Simulation summary

LiSnTe2 (C2/c) / HSE06 hybrid DFT / computed band gap: 0.0 eV
ScIn7V8O32 (C2/m), no spin / HSE06 hybrid DFT / density: 4.51 g/cm³